Simulation summary

crystal  case  method  remark  result
α-cristobalite SiO2(101) surface with 4.9 single silanol groups per nm²  C atom (in C8H22HfN3; bonded to 2 H, N and C; one of 4 alike) of the adsorbed product of the step O-Hf(NEt2)3* + NH3 → O-Hf(NH2)(NEt2)2* + HNEt2 (earlier: Hf(NEt2)4 binds at O-H and loses NEt2 as HNEt2), adsorption density 0.61 nm⁻²  HSE06 ΔSCF on r2SCAN+rVV10 geometries  its lab check passed, but had no case like this; the product may have lower forms  C 1s core-level binding energy (CLBE, from the surface's pre-adsorption vacuum level, aligned to one measured peak) 290.78 eV
the gas-phase dissociative ionization e⁻ + IrOCl → IrO⁺ + Cl + 2 e⁻  -  B2GP-PLYP-D3(BJ)//ωB97X-D3(BJ)  not checked against measurements  Eth (thermochemical, 0 K) 13.72 eV